{"formula": "potassium fluoride (KF)", "sg": "Fm-3m, cubic", "case": "(0 0 1) face, film 10.6 angstroms in thickness", "xc": "HSE06", "IP [eV]": 7.55, "lab value": "KF (Fm-3m): ionisation energy = 10.44 eV (photoelectric threshold)"}